Al3LaZn (I4mm) was studied in r2SCAN meta-GGA, where its density equals 4.66 g/cm³, its energy above competing phases equals -16 meV/atom, its cohesive energy equals 3.71 eV/atom and its states at Fermi level equals 0.27 per eV per atom.

LiAl2 (I4/mmm) was studied in r2SCAN meta-GGA, where its density equals 2.04 g/cm³, its energy above competing phases equals 46 meV/atom, its cohesive energy equals 3.00 eV/atom and its states at Fermi level equals 0.29 per eV per atom.

InCrHf2Se6 (R-3) was studied in r2SCAN meta-GGA, where its density equals 5.74 g/cm³, its energy above competing phases equals 33 meV/atom and its cohesive energy equals 4.56 eV/atom.

Within r2SCAN+D4, BiThO3(IO3) (Pca21) is found to have a density of 8.35 g/cm³ and an energy above competing phases of 6 meV/atom.